[GGA-PBEsol] Pd₂NiSi₄ [C2/m]: reflectance at 589 nm = 55.18 %, RI at 589 nm = 3.281, extinction coefficient k at 589 nm = 3.310, RI at 193 nm = 1.496, extinction coefficient k at 193 nm = 2.340
[HSE] ScY₄La₄(100) slab [I4/mmm], film thickness 10.6 Å: DOS near EF (about ±0.2 eV) = 1.349 states/eV per atom
[r²SCAN] Pd₃ZrGe₂ [Pmc2₁], Ti-on-Zr substitution, substituted fraction x = 1/4: substitution energy E_sub = 0.61 eV
[rev-vdW-DF2] CuRh [I4₁/amd], neutral Cu-on-Rh antisite defect, 32-site supercell, μ_Cu at the Cu-rich limit (remark: doubtful: it includes the strain energy of another functional's geometry): defect formation enthalpy ΔHf = 0.04 eV
[TM] Ta2Te3, I substituting for Te (site 1 of 3) in a sheet, 1 in 18: substitution energy E_sub = 0.43 eV
[EAM (force field)] Fe3Ni3Pd2 [Cmmm]: V/N = 12.3 Å^3/atom
[vdW-DF3-opt1] Pd₂RuTa [P4/mmm], Nb-on-Ta substitution, substituted fraction x = 1/8 (remark: doubtful: it includes the strain energy of another functional's geometry): substitution energy E_sub = 0.23 eV
[mBEEF] HfTaAu [P4/nmm], (100) surface, 10.3 Å film: DOS near EF (about ±0.2 eV) = 0.833 states/eV per atom
[r²SCAN] Cu₄PtMg [F4̄3m], neutral Cu vacancy, relative to the pure elements, supercell of 24 atoms: defect formation enthalpy ΔHf = 0.78 eV
[HSE06+D3] In2TeSe [P63mc], sheet, 1 layer: cleaving energy = 0.18 J m-2
[GGA-PBEsol] Y₂SrF₈ [C2], S-on-F substitution (site 3 of 4), substituted fraction x = 1/24: computed maximum bandgap in the neighbourhood of the Fermi energy = 3.368 eV, computed energy separation between the highest filled and lowest empty states = 1.112 eV
[LDA] NaCs₂As [P6₃/mmc] (remark: doubtful: it includes the strain energy of another functional's geometry): formation enthalpy = -0.37 eV atom⁻¹